First-principles data

[transition-state theory on PBEsol] C adatom on W(211) (remark: the same calculation in r2SCAN+rVV10 missed its lab check on barriers): rate constant k_hop(25 °C) per path, second easiest direction = 2.7e-06 s⁻¹, rate constant k_hop(100 °C) per path, second easiest direction = 0.014 s⁻¹, rate constant k_hop(250 °C) per path, second easiest direction = 240 s⁻¹, rate constant k_hop(400 °C) per path, second easiest direction = 52000 s⁻¹